La5Sn3P [#193] by r²SCAN → 5p orbital population per Sn atom (occupied states) 3.1, DOS-weighted average of E − EF over occupied Sn 5p states -1.30 eV, 3p orbital population per P atom (occupied states) 3.7, DOS-weighted average of E − EF over occupied P 3p states -2.41 eV
MgTi [Cmme] by r²SCAN → C44 58.0 GPa, C55 62.5 GPa, C66 88.2 GPa
SrTi8S16 [#164] by r2SCAN+rVV10 → ⟨q_Bader⟩(Sr) 1.59 e, ⟨q_Bader⟩(Ti) 1.83 e, ⟨q_Bader⟩(S) -1.01 e
PbBiS2F [#129] by r2SCAN+rVV10 → EFG tensor eigenvalue Vzz for Pb 13.3 ×10²¹ V/m², quadrupole asymmetry parameter for lead 0.00, EFG tensor eigenvalue Vzz for Bi -49.3 ×10²¹ V/m², quadrupole asymmetry parameter for bismuth 0.00, magnitude of the Bi quadrupole coupling constant 503 MHz, frequency of the uppermost Bi NQR line 83.8 MHz
Li4EuN2 [I41/amd] by r²SCAN → nearest-neighbour Li–N distance 1.89 Å, nearest-neighbour Eu–N distance 2.54 Å
Rh8Sn [#139] by r²SCAN → Rh spin moment magnitude (with SOC) 0.35 Bohr magnetons, total spin moment (SOC included) 2.71 μB per formula unit
EuIr2B2 [Fddd] by r²SCAN → lightness in the CIE L*a*b* color space 69, CIELAB a* (+ red, − green) -1, b* (CIELAB color) -1, CIELAB chroma C* 2
SnNbSe2 [#187] by r²SCAN → nearest-neighbour Nb–Se distance 2.59 Å, nearest-neighbour Sn–Se distance 2.94 Å
BaAg7Al5 [Imm2] by r²SCAN → V/N 18.7 A^3/atom
Sr2Y4Cu2Fe2O13 [#15] by r2SCAN+U → electron density-of-states effective mass 4.1 m_0, CB effective density of states at 300 K 2.1e+20 cm⁻³, energy separation to the next conduction band of the same spin 0.29 eV, effective mass of a hole (m*h) 1.4 m_0, hole DOS mass mdh 2.3 m_0, effective density of states at the valence band edge at 300 K 8.5e+19 cm⁻³
C6H6O4 [#11] by r2SCAN+rVV10 shifted to the HSE06 gap → direct absorption onset at α = 1 μm⁻¹ 5.91 eV, computed optical absorption onset relative to Eg 0.16 eV, direct absorption onset at α = 10 μm⁻¹ 6.59 eV, coefficient of direct absorption for 589 nm light 0.00 per μm, η_max of an ideal 0.5 μm thick solar cell (direct transitions only) 0.0 %
Sc2Zr3Co2 [C2/m] by r²SCAN → C44 45.8 GPa, C55 34.5 GPa, C66 53.7 GPa, C15 -0.5 GPa, C25 2.8 GPa, C35 2.5 GPa
K(NH3)2NH2 [#20] by HSE → computed bandgap energy 4.01 eV
Pd6Ag3Ga [#11] by r²SCAN → nearest-neighbour Pd–Ga distance 2.51 Å, nearest-neighbour Pd–Pd distance 2.70 Å, nearest-neighbour Pd–Ag distance 2.74 Å
Y4GeS3 [I4/mmm] by r²SCAN → reflectivity at 450 nm 27 %, reflectivity at 550 nm 29 %, reflectivity at 633 nm 24 %, reflectivity at 650 nm 23 %
Li4RaAs2 [R-3m] by r²SCAN → valence-band hole effective mass within the ab plane 0.58 m_0, hole effective mass along c 1.6 m_0
Ca2NiPd2 [Immm] by r²SCAN → magnitude of the Ni quadrupole coupling constant 3.50 MHz, frequency of the uppermost Ni NQR line 1.80 MHz, EFG tensor eigenvalue Vzz for Pd -9.71 ×10²¹ V/m², quadrupole asymmetry parameter for palladium 0.99, magnitude of the Pd quadrupole coupling constant 155 MHz, frequency of the uppermost Pd NQR line 41.0 MHz
TiCuAs2 [P4/nmm] by r²SCAN → computed bandgap energy 0.00 eV
CsLiHfS3 [Cmcm] by r2SCAN shifted to the HSE06 gap → refractive index in the long-wavelength limit 2.32, optical permittivity ε_opt 5.40, 589 nm refractive index 2.50, birefringence in the long-wavelength limit 0.214, optical anisotropy Δn (589 nm) 0.340, direct absorption onset at α = 1 μm⁻¹ 2.67 eV
Ba2Au4Zn3Bi [#115] by r²SCAN → DOS at EF with SOC 0.43 per eV per atom
CsK2AlAs2 [#72] by r2SCAN+rVV10 → energy separation ΔE to the next valence band 0.22 eV
Y2Zn3 [#43] by r²SCAN → N_4d(EF) of Y in states/(eV·Y atom) 1.46, N_3d(EF) of Zn in states/(eV·Zn atom) 0.014
CeW2Si2C [P4/mmm] by r²SCAN → wavelength of the reflectance dip 420 nm, reflectance at the dip 45 %
Fr2Se3 [#36] by r2SCAN+rVV10 → 4p orbital population per Se atom (occupied states) 4.6, occupied Se 4p band center relative to the valence band maximum -2.14 eV
TiNiSi-type MnCoSi by r²SCAN → average volume of manganese atoms by Bader partitioning 10.7 Å3, average volume of cobalt atoms by Bader partitioning 12.7 Å3, average volume of silicon atoms by Bader partitioning 12.6 Å3
KCoO2 [#129] by r2SCAN+U → effective mass of electrons 4.30 m_0
Mg14ZnSn [#38] by r²SCAN → V/N 22.0 A^3/atom
Mn(PO4)F [#2] by r2SCAN+U → average volume of manganese atoms by Bader partitioning 6.5 Å3, average volume of phosphorus atoms by Bader partitioning 2.7 Å3, average volume of oxygen atoms by Bader partitioning 14.2 Å3, average volume of fluorine atoms by Bader partitioning 12.1 Å3
Ca2Pd [#140] by r²SCAN → EFG tensor eigenvalue Vzz for Ca -3.22 ×10²¹ V/m², quadrupole asymmetry parameter for calcium 0.54, magnitude of the Ca quadrupole coupling constant 3.17 MHz, frequency of the uppermost Ca NQR line 0.659 MHz, EFG tensor eigenvalue Vzz for Pd -9.00 ×10²¹ V/m², quadrupole asymmetry parameter for palladium 0.00
C5H4N2O5Pb [#14] by r2SCAN+rVV10 → electron effective mass at 11° from the normal to the bc plane 2.0 m_0, conduction-band effective mass at 11° from the c axis 9.9 m_0, me* along b 19 m_0
NaMoF4 [#14] by r2SCAN+U → hole effective mass along c 1.4 m_0
C24H36F3NO2 [P1] by r2SCAN+rVV10 → 2p orbital population per N atom (occupied states) 3.5, occupied N 2p band center relative to the valence band maximum -3.65 eV, 2p orbital population per F atom (occupied states) 5.1, occupied F 2p band center relative to the valence band maximum -6.49 eV